DFT results

Calculations on Sn2Al3RuSc3 [P-62m] with r2SCAN meta-GGA yield a lattice constant a of 6.975 angstrom, a c lattice constant of 4.183 angstrom, a volumetric mass density of 5.223 g cm⁻³, an avg. NN distance rNN of 2.694 angstrom and a shortest interatomic distance d_min of 2.605 angstrom.